At the PBEsol level, As3 Ir4 Sb1 Te4 (P1, #1) shows an energy relative to the composition-weighted average of IrAsTe and IrSbTe in their Pca21 forms of 18.28 meV per atom.